## LaRuRhPt3 intermetallic (Imma, orthorhombic)
PBEsol results
softest optical mode frequency at q = 0 (negative if unstable): 46.02 1/cm